r2SCAN+rVV10 shifted to the HSE06 gap predicts that CdH2Cl2 [C2/m] has a direct optical absorption onset E_onset at 1 μm⁻¹ of 5.91 eV, a theoretical onset energy in excess of the band gap E_g of 0.40 eV, a direct optical absorption onset E_onset at 10 μm⁻¹ of 6.17 eV, a direct-transition absorption coefficient α(589 nm) of 0.00 per μm and an ideal solar conversion efficiency of a 0.5 micron thick PV cell without phonon-assisted absorption of 0.0 %. r2SCAN+rVV10 shifted to the HSE06 gap gives hexagonal K3Rh2Cl9 [P63/mmc] a direct optical absorption onset E_onset at 1 μm⁻¹ of 3.04 eV, a theoretical onset energy in excess of the band gap E_g of 0.10 eV, a direct optical absorption onset E_onset at 10 μm⁻¹ of 4.58 eV, a direct-transition absorption coefficient α(589 nm) of 0.00 per μm and an ideal solar conversion efficiency of a 0.5 micron thick PV cell without phonon-assisted absorption of 4.0 %. r2SCAN+U shifted to the HSE06 gap predicts that monoclinic Rb3VF6 [C2/m] has a direct optical absorption onset E_onset at 1 μm⁻¹ of 7.58 eV, a theoretical onset energy in excess of the band gap E_g of 3.87 eV, a direct optical absorption onset E_onset at 10 μm⁻¹ of 7.63 eV, a direct-transition absorption coefficient α(589 nm) of 0.00 per μm and an ideal solar conversion efficiency of a 0.5 micron thick PV cell without phonon-assisted absorption of 0.1 %. r2SCAN shifted to the HSE06 gap gives trigonal Sc2AlF9 [P-3m1] a direct optical absorption onset E_onset at 1 μm⁻¹ of 9.18 eV, a theoretical onset energy in excess of the band gap E_g of 0.20 eV, a direct optical absorption onset E_onset at 10 μm⁻¹ of 9.35 eV, a direct-transition absorption coefficient α(589 nm) of 0.00 per μm and an ideal solar conversion efficiency of a 0.5 micron thick PV cell without phonon-assisted absorption of 0.0 %.